one-shot HSE06 on r2SCAN+rVV10 orbitals and geometries gives a free-standing (101) film of 12 cation layers cut from polar orthorhombic (Pca21) HfO2 (polar axis c, with 1 × (OH⁻ added on the positive face and H⁺ added on the negative face) per 36 Å² cell) (remark: not checked against measurements) a surface energy per unit area (mean of both faces, relative to the crystal and free H2O at 0 K) of 1.25 J/m2, a formation energy relative to monoclinic P21/c bulk and gas-phase H₂O at 0 K of 309.5 meV per cation, a ΔE_bulk of the parent phase relative to the m-phase (P21/c) of 71.9 meV per cation and an E(products) − E(reactants) per pair of charges put on the faces when the bare slab takes up H₂O of -3.622 eV. PBE0-D3(BJ)//ωB97X-D3(BJ) predicts that the gas-phase dissociative ionization e⁻ + SiBr(NMe2)3 → Si(NMe2)3 + Br⁺ + 2 e⁻ (remark: not checked against measurements) has a thermochemical onset at 0 K of 16.05 eV.